Simulation summary

According to transition-state theory on r2SCAN+rVV10, the reaction SiHCl3 → SiHCl2* + Cl* (opening one of the surface's Si-O bonds) on dried amorphous SiO2, with strained, exposed Si and 1.4 free OH per nm² (1.45 nm² cell, gas at 10 Pa) (remark: this method missed its lab check on sticking probabilities; one patch of a glass that a learned potential made; the product can fall back, so it assumes a further step that takes 1 s; the slab has a lower form) has a log10 of net reaction events per site per second at 150 °C, disregarding competing reactions of 1.3, a log10 of net reaction events per site per second at 250 °C, disregarding competing reactions of -0.3, a log10 of net reaction events per site per second at 350 °C, disregarding competing reactions of -2.3 and a log10 of net reaction events per site per second at 450 °C, disregarding competing reactions of -3.8.
According to transition-state theory on r2SCAN+rVV10, the reaction N-H* + APTES → N-Si(OEt)2(C3H8N)* + EtOH (APTES = (3-aminopropyl)triethoxysilane) on a-Si$_{3}$N$_{4}$ with 4.3 NH$_{2}$/nm² and 4.3 NH/nm² (1.16 nm² cell, gas at 10 Pa) (remark: this method missed its lab check on sticking probabilities; a higher saddle may lie on the way; crowded by its periodic images; its edge-sharing tetrahedra may be unusually reactive; one patch of a glass that a learned potential made; the slab has a lower form; with estimated vibrations) has a log10 of net reaction events per site per second at 150 °C, disregarding competing reactions of -5.7, a log10 of net reaction events per site per second at 250 °C, disregarding competing reactions of -5.4, a log10 of net reaction events per site per second at 350 °C, disregarding competing reactions of -5.3 and a log10 of net reaction events per site per second at 450 °C, disregarding competing reactions of -5.1.
According to transition-state theory on optB88-vdW//r2SCAN+rVV10, the reaction Mo(cht)(CO)3 → Mo(cht)(CO)2* + CO* (Mo(cht)(CO)3 = tricarbonyl(cycloheptatriene)molybdenum) at a full inhibitor layer of bis(dimethylamino)dimethylsilane (bound by SiMe2(NMe2)2 → SiC4H12N* + C2H6N*; 1.3 per nm²) on bare W(110) (1.48 nm² cell, gas at 10 Pa) (remark: not checked against measurements; a spectator ligand has slipped on or left its metal; from a constrained structure, not a true saddle; the inhibitors move aside, over an unknown barrier; the rate leaves out the wait in a deeper state, so may be far too fast; the top may be a constrained point on the way into the layer; with estimated vibrations) has a log10 of net reaction events per site per second at 150 °C, disregarding competing reactions of -19.6, a log10 of net reaction events per site per second at 250 °C, disregarding competing reactions of -16.8 and a log10 of net reaction events per site per second at 350 °C, disregarding competing reactions of -14.8.
According to transition-state theory on optB88-vdW//r2SCAN+rVV10, the reaction RuCpEt(CO)2 → Ru(C5H5)Et(CO)* + CO* (RuCpEt(CO)2 = dicarbonyl(cyclopentadienyl)(ethyl)ruthenium) at a full inhibitor layer of (dimethylamino)trimethylsilane (bound by SiMe3(NMe2) → SiC5H14N* + ½ H2; 1.9 per nm²), less one molecule per cell, on clean Ru(0001) (1.57 nm² cell, gas at 10 Pa) (remark: not checked against measurements; the product can fall back, so it assumes a further step that takes 1 s; with estimated vibrations) has a log10 of net reaction events per site per second at 150 °C, disregarding competing reactions of 1.9, a log10 of net reaction events per site per second at 250 °C, disregarding competing reactions of 1.7 and a log10 of net reaction events per site per second at 350 °C, disregarding competing reactions of 1.7.
According to transition-state theory on HSE06-D3(BJ)//r2SCAN+rVV10, the reaction O-H* + Hf(MeCp)2Me(OMe) → O-Hf(MeCp)2Me* + MeOH (Hf(MeCp)2Me(OMe) = methoxo(methyl)bis(methylcyclopentadienyl)hafnium) at a full inhibitor layer of butanethiol (bound by BuSH + OH* → C4H9S* + H2O; 3.3 per nm²), less one molecule per cell, on amorphous HfO2 with 6.7 OH per nm² (1.19 nm² cell, gas at 10 Pa) (remark: not checked against measurements; one patch of a glass that a learned potential made; with estimated vibrations) has a log10 of net reaction events per site per second at 150 °C, disregarding competing reactions of 1.5, a log10 of net reaction events per site per second at 250 °C, disregarding competing reactions of 0.4 and a log10 of net reaction events per site per second at 350 °C, disregarding competing reactions of -0.3.
According to transition-state theory on optB88-vdW//r2SCAN+rVV10, the reaction Mo(cht)(CO)3 → Mo(cht)(CO)2* + CO (Mo(cht)(CO)3 = tricarbonyl(cycloheptatriene)molybdenum) at a full inhibitor layer of acetic acid (bound by AcOH + OH* → C2H3O2* + H2O; 5.4 per nm²), less one molecule per cell, on amorphous Al$_{2}$O$_{3}$ with 7.2 OH/nm² (1.11 nm² cell, gas at 10 Pa) (remark: not checked against measurements; a spectator ligand has slipped on or left its metal; one patch of a glass that a learned potential made; the reference layer relaxed to a lower form; the slab has a lower form; with estimated vibrations) has a log10 of net reaction events per site per second at 150 °C, disregarding competing reactions of -22.5, a log10 of net reaction events per site per second at 250 °C, disregarding competing reactions of -18.6 and a log10 of net reaction events per site per second at 350 °C, disregarding competing reactions of -16.0.